Simulation summary

Q: What does DD-r2SCAN give for the complex formed by Cu in an interstitial position and La on the Hf site in monoclinic HfO2 (P21/c) (net spin moment: 0 μB for charge 0, 1 μB for charge -1, metastable defect configuration for charge 0) (remark: one charge is never the lowest (negative U); such values missed their lab check)?
A: The energy released on relaxing charge state 0 from the equilibrium geometry of charge state -1 to its own is 1.35 eV, the S (q = 0, from the q = -1 geometry) is 35, the effective vibrational energy ħΩ of the charge 0 state along the 0/-1 configuration coordinate is 34 meV and the effective vibrational energy ħΩ of the charge -1 state along the 0/-1 configuration coordinate is 30 meV.

Q: What does CCSD(T)//ωB97X-D3(BJ) give for gaseous Ru(NMe2)2 (name: bis(dimethylamido)ruthenium) (remark: not checked against measurements; a ground state's spin is unsure)?
A: The EA_ad is 0.99 eV and the E(neutral) − E(anion) at the anion's equilibrium geometry is 1.31 eV.

Q: What does detailed balance with unit sticking on r2SCAN+rVV10//rev-vdW-DF2 give for CH3NCCH2 adsorbed on Al/Cu-terminated η2-CuAl(001) (axes b < c < a) (remark: the same calculation in rev-vdW-DF2 missed its lab check on binding energies)?
A: The lg(k_des/s⁻¹) at T = 200 °C is -10.9, the lg(k_des/s⁻¹) at T = 300 °C is -5.7 and the lg(k_des/s⁻¹) at T = 400 °C is -2.0.

Q: What does ωB97M-V with measured sublimation enthalpies give for the reaction Pt(acac)2(g) + 23 O3(g) → Pt(s) + 10 CO2(g) + 23 O2(g) + 7 H2O(g) (acac: acetylacetonate) (remark: this method missed its lab check)?
A: The heat of reaction at 298 K (ΔH) is -94.55 eV.